1. D1a Ni4W, +2% uniaxial strain along [100]: r2SCAN (remark: without LO-TO splitting) top zone-centre optical mode 268 1/cm
2. Si2N2O [Cmc21], +1.5% biaxial strain in the (001) plane: r2SCAN (remark: without LO-TO splitting) top zone-centre optical mode 1057 1/cm
3. NbS4Te2W2 [Cm], at 1.5 GPa: r²SCAN+D3(BJ) (remark: without LO-TO splitting) top zone-centre optical mode 400 1/cm
4. CSe2 [Cmce]: LDA (remark: doubtful: it relaxed to a cell whose proportions differ from the given one's by over 8%; without LO-TO splitting) top zone-centre optical mode 1293 1/cm
5. Sr2NiCuAs2 [P-6m2]: HISS (remark: without LO-TO splitting) top zone-centre optical mode 224 1/cm
6. Ga2N2V5Zr [Amm2]: PET-MAD-S 1.6 (machine-learned potential) (remark: without LO-TO splitting) top zone-centre optical mode 588 1/cm
7. fct CoPt, +1.2% uniaxial strain along [110]: r2SCAN (remark: without LO-TO splitting) top zone-centre optical mode 208 1/cm
8. C2N2TaZr3 [R-3m], +3% biaxial strain in the (0001) plane, other dimensions held: r2SCAN (remark: without LO-TO splitting) top zone-centre optical mode 608 1/cm